## adsorbate-free Si(001)-(2x1), band of the symmetric Ge-H stretch of GeH3 bonded to Ge (one mode per cell) at the reacting site after the step GeH4(g) → GeH3* + H* (at neighbouring atoms of two dimers in one row (bare Si and bare Ge)), cell covering 2.4 square nanometres
PBEsol results
remark: the product may have lower forms
mean internuclear distance r of the bonds taking part in the stretch: 1.535 Å

## amorphous SiO2 with 4.1 OH/nm², band of the antisymmetric Si-O stretch of O bonded to two Si (one mode per cell) at the reacting site after the step O-H* + SiH2I2 → O-SiH2I* + HI, cell covering 1.5 square nanometres
r²SCAN+rVV10 results
remark: one small patch, and a learned potential made the glass; the product may have lower forms
mean internuclear distance r of the bonds taking part in the stretch: 1.617 Å
bond-projected interatomic force constant in Cartesian coordinates: 26.9 eV/Å²

## (0001) face of beta-Si3N4 carrying 6.0 NH2 sites and 6.0 NH sites per nm², band of the antisymmetric Mo-F stretch of F bonded to Mo (mixed with the motion of the slab's own bonds; the higher in wavenumber of 2 such; 2 modes per cell) at the reacting site after the step N-MoF5* + NH3 → N-MoF4(NH2)* + HF (earlier: MoF6 binds at N-H and loses F as HF; one surface proton had also moved), cell covering 1.5 square nanometres
PBEsol results
remark: the product may have lower forms
mean internuclear distance r of the bonds taking part in the stretch: 1.927 Å

## adsorbate-free (0001) surface of the α polymorph of Al2O3, band of the Al-O stretch of O bonded to two Al and Hf (mixed with the skeletal bend at Al bonded to six O; one mode per cell) at the reacting site after the step HfCl4 → HfCl3* + Cl*, cell covering 1.4 square nanometres
rev-vdW-DF2 results
remark: the product may have lower forms
mean internuclear distance r of the bonds taking part in the stretch: 1.793 Å

## OH/H-terminated Ge(100)-(2×1) (one of each per dimer, all OH on the same side of the dimer row), band of the Ge-H stretch of GeH bonded to three Ge (3 modes per cell) at the reacting site before the step O-H* + HfCl4 → O-HfCl3* + HCl, cell covering 1.3 square nanometres
r²SCAN+rVV10 results
mean internuclear distance r of the bonds taking part in the stretch: 1.539 Å
bond-projected interatomic force constant in Cartesian coordinates: 15.2 eV/Å²